Task: estimate the r2SCAN+rVV10 result for a surface O atom (bonded to Ga, Zn and In, and to Zn of the adsorbate; 1.9 Å below the adsorbate-free surface's top heavy atom) beside intact adsorbed ZnCl2 on bare amorphous InGaZnO4 (coverage 0.86 per nm²) (remark: one small patch, and a learned potential made the glass).
Answer: bond length d(O-Ga) 1.89 Å, bond length d(O-Zn) 2.01 Å, bond length d(O-In) 2.25 Å and d(O–Zn_ads) 2.07 Å